DFT results

Neutral H_i in AuNi4Ti [F-43m, No. 216] (24-atom cell, from the pure elements) was studied in PBEsol, where its defect formation enthalpy ΔH_f equals 0.22 eV. Within SevenNet-l3i5 (machine-learned potential), neutral Y_Zn in IrYZn4 [F-43m, No. 216] (24-atom cell, from the pure elements) is found to have a defect formation enthalpy ΔH_f of 1.42 eV.